Computed values

Calculations on the band of the C-H stretch of CH bonded to two C and Ru (4 modes per cell) at the reacting site before the step O-Ru(EtCp)* + N2H4 → O-Ru(NHNH2)* + EtCpH (earlier: Ru(EtCp)(dmpd) binds at O-H and loses dmpd as Hdmpd; dmpd = 2,4-dimethylpentadienyl) on hydroxylated α-cristobalite SiO2(101) (single silanols, 4.9 OH/nm²) (A_cell = 1.6 nm²) with r2SCAN+rVV10 (remark: such values missed their lab check in r2SCAN+rVV10) yield an intensity-weighted band center in the harmonic approximation of 3208 cm⁻¹, an anharmonic wavenumber ν̃_anh (Morse approximation) of 3080 cm⁻¹ and an ω_harm (D in place of H) of 2377 cm⁻¹.